First-principles data

With r2SCAN, we obtain for a (105)-oriented V₃Cr₂ surface (#139) an electron work function of 4.58 eV.